the gas-phase dissociation Co(CO)2(NO)(SMe2) → Co(CO)2(NO) + Me2S was studied in ωB97M-V//ωB97X-D3(BJ) (remark: not checked against measurements; spin-contaminated), where its bond strength (BDE, 0 K) equals 1.05 eV.